{"compound": "Cd2 Hg3 Te5", "space_group": "R-3m, #166", "method": "HSE06", "remark": "doubtful", "density of states within about 0.2 eV of the Fermi level [states/eV per atom]": 0.390}
{"compound": "Hf1 La1", "space_group": "Pm-3m, #221", "method": "AM05", "remark": "doubtful", "density of states within about 0.2 eV of the Fermi level [states/eV per atom]": 1.333, "mean Fermi velocity [10⁵ m/s]": 3.086}
{"compound": "Ni2Ag3", "space_group": "Immm", "system": "on the lattice of Ni2Cu3", "method": "MVS", "density of states within about 0.2 eV of the Fermi level [states/eV per atom]": 0.698}
{"compound": "Ni2 Pd1 Ta3", "space_group": "P4/mmm, #123", "method": "SOGGA11", "remark": "doubtful", "density of states within about 0.2 eV of the Fermi level [states/eV per atom]": 0.998}
{"compound": "Ag", "space_group": "Im-3m, #229", "method": "LDA", "density of states within about 0.2 eV of the Fermi level [states/eV per atom]": 0.269, "mean Fermi velocity [10⁵ m/s]": 14.12}
{"compound": "LuCdSn2", "space_group": "P4/nmm", "method": "rev-vdW-DF2", "density of states within about 0.2 eV of the Fermi level [states/eV per atom]": 0.441}
{"compound": "Mo5Cr", "space_group": "C2/m", "method": "rVV10", "density of states within about 0.2 eV of the Fermi level [states/eV per atom]": 0.653}
{"compound": "Al8GaSi", "space_group": "P1", "method": "HSE06", "density of states within about 0.2 eV of the Fermi level [states/eV per atom]": 0.353}
{"compound": "Se3 Sn1 Te3 Ti2", "space_group": "P3m1, #156", "method": "rev-vdW-DF2", "density of states within about 0.2 eV of the Fermi level [states/eV per atom]": 0.465}
{"compound": "Ir4 Ru3", "space_group": "I4/mmm, #139", "system": "on the lattice of Ni3Ir4", "method": "PBEsol", "density of states within about 0.2 eV of the Fermi level [states/eV per atom]": 0.852}
{"compound": "Sc6LuGaO", "space_group": "F-43m", "method": "HSE06", "density of states within about 0.2 eV of the Fermi level [states/eV per atom]": 0.299}
{"compound": "B1 C1 In2 Ni2 Rh4", "space_group": "I4/mmm, #139", "method": "rMGGAC", "density of states within about 0.2 eV of the Fermi level [states/eV per atom]": 0.469}